Task: estimate the PBEsol (partly with r2SCAN force constants) + T-matrix and Boltzmann transport result for the P<sub>Hf</sub> defect in m-HfO<sub>2</sub> (charge state -1, off-center P, free-carrier scattering neglected, defect concentration 1×10²⁰ cm⁻³) (remark: the same calculation in r2SCAN missed its lab check on dopants that give free carriers; the defect's scattering is probably a little low; the host's anharmonic force constants fit less well than usual).
Answer: avg. phonon-defect relaxation rate 1/τ<sub>def</sub> (f = 1.5 THz) 3.1 ns⁻¹, avg. phonon-defect relaxation rate 1/τ<sub>def</sub> (f = 2 THz) 11 ns⁻¹, avg. phonon-defect relaxation rate 1/τ<sub>def</sub> (f = 3 THz) 44 ns⁻¹, avg. phonon-defect relaxation rate 1/τ<sub>def</sub> (f = 4 THz) 76 ns⁻¹, avg. phonon-defect relaxation rate 1/τ<sub>def</sub> (f = 6 THz) 89 ns⁻¹ and avg. phonon-defect relaxation rate 1/τ<sub>def</sub> (f = 8 THz) 120 ns⁻¹

Task: estimate the a collision-limit estimate on r2SCAN-D4//PBE0-D3(BJ) result for the gas-phase reaction Al(triaz)3 → Al(triaz)2 + triaz (triaz: 1,3-diisopropyltriazenido) (remark: not checked against measurements).
Answer: log10 of the upper-bound first-order rate constant (s⁻¹) in the high-pressure limit at 200 °C -22.2, log10 of the upper-bound first-order rate constant (s⁻¹) in the high-pressure limit at 300 °C -14.2 and log10 of the upper-bound first-order rate constant (s⁻¹) in the high-pressure limit at 400 °C -8.7

Task: estimate the rev-vdW-DF2 result for a pseudomorphic Co film on the bare TaC(100) surface (remark: the same calculation in r2SCAN+rVV10 missed its lab check on wetting).
Answer: film growth energy per atom for ML 1 with unstrained bulk metal as the reference (negative sign = wetting) 1.02 eV, film growth energy per atom for monolayer 2, referenced to the relaxed bulk metal -0.10 eV, film growth energy per atom for monolayer 3, referenced to the relaxed bulk metal 0.27 eV, change in surface energy on adding the first monolayer, relative to the bulk metal 1.65 J m-2 and energy released per atom on forming the first monolayer from free gas-phase atoms (positive if exothermic) 4.15 eV

Task: estimate the HSE06-D3(BJ)//r2SCAN+rVV10 result for the reaction Al* + F* + HNMe2(g) → Al(NMe2)* + HF(g) at a top Al atom (originally bonded to 4 F and 2 O) on AlOF in amorphous form (after surface restructuring, in a cell of 1.39 nm²) (remark: not checked against measurements; one site of one small amorphous model).
Answer: ΔE<sub>rxn</sub> for the ligand-uptake step 0.66 eV

Q: What does RPBE//rev-vdW-DF2 give for the reaction Ta((CH3)3CN)(N(CH3)2)3* → Ta((CH3)3CN)(CH3NCH2)(N(CH3)2)2* + H* on Al-terminated Al3Ta(110) (remark: the barrier may be too low, as DFT didn't follow the whole path; the reactant is unbound in this method, so this means little)?
A: The forward barrier E<sub>a</sub>,fwd, referenced to the adsorbed reactant is 1.30 eV.

Task: estimate the ωB97M-V//ωB97X-D3(BJ) result for the gas-phase dissociation In(CH2Ph)Cl2⁺ → InCl2 + CH2Ph⁺ (remark: not checked against measurements).
Answer: E<sub>diss</sub> at 0 K 1.09 eV

Q: What does optB88-vdW//rev-vdW-DF2 give for the CH<sub>2</sub>OH* fragmentation step giving CH<sub>2</sub>* + OH* on an Al<sub>3</sub>Sc(111) slab with an Al/Sc mixed termination (remark: the same calculation in rev-vdW-DF2 missed its lab check)?
A: The forward barrier E<sub>a</sub>,fwd, referenced to the adsorbed reactant is 0.51 eV.

Task: estimate the r2SCAN ΔSCF on r2SCAN+rVV10 geometries result for an O atom (bonded to C, and to W of the surface; accepting an H bond from O) of intact adsorbed hexafluoroacetylacetone (enol) on bare W(110) surface (coverage 0.88 × 10¹⁴ cm⁻²) (remark: its lab check passed, but had no case like this).
Answer: O 1s binding energy (referenced to the Fermi level, calibrated to one measured line) 531.14 eV

Task: estimate the optB88-vdW//r2SCAN+rVV10 result for the reaction [C4H10O2Si]H* + HfCl4 → [C4H10O2Si]HfCl3* + HCl at a full inhibitor layer of butyltrihydroxysilane (bound by Si(nBu)(OH)3 + H* → SiC4H11O2* + H2O; 2.8 per nm²) on amorphous SiO2 with 4.1 OH per nm² (1.45 nm² cell) (remark: not checked against measurements; one patch of a glass that a learned potential made; the slab has a lower form).
Answer: saddle-point energy relative to the isolated reactants -0.93 eV, surface reaction barrier starting from the adsorbed state 0.69 eV, reaction energy from the separated reactants to the adsorbed products -1.12 eV and net reaction energy with reactants and products at infinite separation -0.68 eV

Task: estimate the r2SCAN+rVV10 result for single Ru atom on free-standing ML 1H-WSe<sub>2</sub> with one empty Se column (adatom binding site, substrate supercell of 79 atoms).
Answer: HOMO energy relative to the vacuum level on the atom's side -4.80 eV and lowest unoccupied eigenvalue aligned to the electrostatic vacuum potential on the atom's side -4.00 eV

Q: What does r2SCAN with HSE06 band edges give for the I<sub>Ge</sub> defect in GeSi<sub>3</sub> (P-4m2) (atomically ordered alloy, growth limit most favourable to defect formation, iodine and germanium chemical potentials of -1.06 and 0 eV, respectively, measured from the elements) (remark: not checked against measurements)?
A: The defect formation energy at the valence band maximum (q = +2) is 4.00 eV, the defect formation energy at the valence band maximum (q = +1) is 4.26 eV, the defect formation energy at the valence band maximum (q = 0) is 5.07 eV, the defect formation energy at the valence band maximum (q = -1) is 6.22 eV and the formation energy with the Fermi level at midgap is 4.72 eV.

Q: What does LAK on r2SCAN geometries give for an O atom (bonded to 2 In and 1 Zn; 2.44 Å from the defect) at interstitial H (charge -1; as a hydroxyl; nearest metals Zn at 2.3 Å, Zn at 2.5 Å, Zn at 2.6 Å, In at 2.7 Å and Ga at 3.3 Å) in amorphous InGaZnO4 (remark: such values missed their lab check; a learned potential made the glass; it may ionize in a larger cell; metals trap two of the electrons, and in HSE06 such forms are almost never as stable as charge +1)?
A: The ¹⁷O NMR quadrupolar coupling parameter C_Q is 4.28 MHz.